DFT results

compound & symmetry & system & functional & remark & enthalpy of formation [eV/atom] & experimental value \\
\hline
orthorhombic SrZn2 & Cmmm, No. 65 & - & PET-OMat-S (machine-learned potential) & - & -0.26 & - \\
hexagonal Na2CuSbO4 & P-6m2, No. 187 & - & PBE & - & -1.02 & - \\
monoclinic CoPt3GeSi3 & Pm, No. 6 & - & PBEsol & doubtful: it includes the strain energy of another functional's geometry & -0.65 & - \\
orthorhombic Ru3Pd2Ge2Si3 & Cmmm, No. 65 & - & PBE & doubtful: it includes the strain energy of another functional's geometry & -0.30 & - \\
hexagonal TaSSe & P-6m2, No. 187 & - & PBEsol & doubtful: it includes the strain energy of another functional's geometry & -0.97 & - \\
orthorhombic Ru3Co5 & Pmm2, No. 25 & - & PBE & doubtful: it includes the strain energy of another functional's geometry & 0.26 & - \\
orthorhombic ordered Ga0.5Al0.5As0.5Sb0.5 & Pmm2, No. 25 & - & PBEsol & - & -0.21 & - \\
tetragonal LuSiGeTaO8 & I-4m2, No. 119 & - & LDA & - & -2.99 & - \\
LiPdIn2 & Fm-3m & - & PBEsol & - & -0.49 & - \\
tetragonal MgS3 & P-421m, No. 113 & - & PET-OMat-S (machine-learned potential) & doubtful: it relaxed to a cell whose proportions differ from the given one's by over 8% & -0.47 & - \\
monoclinic ordered Ta0.25Nb0.75N & Pm, No. 6 & - & PBE & - & -0.76 & - \\
η2-AlCu & C2/m, No. 12 & initial space group C2/m & LDA & - & -0.25 & formation enthalpy = -39.9 kJ/mol, or -0.207 eV/atom (η2) \\
Ge2GaSb3Se8 & C222 & - & SCAN & doubtful: it includes the strain energy of another functional's geometry & -0.14 & - \\
orthorhombic Zr2Ag & Cmmm, No. 65 & - & PET-OMAD-S (machine-learned potential) & - & -0.01 & - \\
orthorhombic ordered WS1.5Te0.5 & Pmc21, No. 26 & - & PET-OMat-S+D3(BJ) (machine-learned potential) & - & -0.72 & - \\
monoclinic CuMnSeTe & Cm, No. 8 & - & PBE & doubtful: it includes the strain energy of another functional's geometry & -0.22 & - \\
ZrIr4Ga & F-43m & - & LDA & - & -0.26 & - \\
Ir3AlPb2I2 & Imm2 & - & r2SCAN+rVV10 & doubtful: it includes the strain energy of another functional's geometry & 0.04 & - \\
monoclinic Ge3Si2C3 & Pm, No. 6 & - & PBEsol & - & 0.42 & - \\
rhombohedral VNbSi2 & R-3m, No. 166 & - & r2SCAN & - & -0.11 & - \\
orthorhombic ordered PbS0.25Se0.375Te0.375 & Pmm2, No. 25 & - & r2SCAN+rVV10 & doubtful: it includes the strain energy of another functional's geometry & -0.58 & - \\
cubic PbSrHfTiO6 & F-43m, No. 216 & - & LAK & doubtful: it includes the strain energy of another functional's geometry & -3.19 & - \\
tetragonal Mg2Zn & I4/mmm, No. 139 & - & PET-OMAD-S (machine-learned potential) & - & -0.04 & - \\
tetragonal HfGeO4 & P-4m2, No. 115 & - & revPBE & - & -2.13 & - \\
PdBrCl & Cc & - & LDA & - & -0.66 & - \\
thortveitite-type In2Si2O7 & - & - & PBEsol & - & -2.35 & - \\
hexagonal TaMoSe4 & P-6m2, No. 187 & - & r2SCAN+rVV10 & doubtful: it includes the strain energy of another functional's geometry & -0.82 & - \\
hexagonal YCo4C & P6/mmm, No. 191 & - & PBE & - & -0.16 & - \\
InAlNSb & Cm & - & PET-MAD-S 1.6 (machine-learned potential) & doubtful: it includes the strain energy of another functional's geometry & -0.25 & - \\
double perovskite Cs2AgAsCl6 & - & - & SevenNet-0 (machine-learned potential) & - & -1.28 & - \\
cubic NaIn & Pm-3m, No. 221 & - & PBE+D3(BJ) & - & -0.10 & - \\
tetragonal Na3Zr3In2C2 & P-4m2, No. 115 & - & MACE-MPA-0 (machine-learned potential) & - & 0.11 & - \\